orthorhombic WMoIrAg(010) surface [#25], 15.7 Å thick film by DFT (PBEsol) => calculated band gap 0.0 eV
cubic Rh2ZnGe(110) surface [#225], 10.6 Å thick film by optB86b-vdW => work function 5.0 eV
monoclinic LiMgCl2Br(100) surface [#11], 12.5 Å thick film by DFT (PBEsol) => surface energy 0.2 J/m2
monoclinic ordered Cs0.4Li0.6I(010) surface [#12], 9.3 Å thick film by HSE03+SOC => calculated smallest direct gap 4.324 eV
rhombohedral ordered AlP0.4As0.4Sb0.2(11-20) surface [#160], 8.0 Å thick film by r2SCAN meta-GGA => ionization potential 5.4 eV
cubic TiTaMn4 [#216], vanadium replacing manganese, substitution level 1/16 by r2SCAN meta-GGA (remark: doubtful: the cells may be in different spin or electronic states, so their differences needn't come from the stated change) => density of states within about 0.4 eV of the Fermi level 0.794 states/eV per atom, spin polarisation near the Fermi level 2.58 %, net spin moment of the cell 15.86 μB, largest spin moment on one atom 2.530 μB
monoclinic KScTi2O6 [#15] by WC => hole mass (harmonic mean over directions) 2.886 m_e
full-Heusler Ba2AuSb(110) surface, 14.3 Å thick film by HISS => ionization potential 3.3 eV
tetragonal ordered Ni4PdAl2.5Ga0.5 [#139] by PET-OMat-S (machine-learned potential) => bulk modulus 166 GPa
tetragonal Zr4O4Te3S [#107] by HSE06+D3 (remark: doubtful: the cell and its end members may not have kept one structure) => energy of mixing from ZrOTe and ZrOS in the P4/nmm structure 32.45 meV/atom
triclinic Sr2CrN3(001) surface [#2], 18.1 Å thick film by TASK => ionization potential 2.7 eV
PdTeI2 [P21/m], sheet, 1 layer by r2SCAN+D3(BJ) => cleavage energy 0.3 J/m2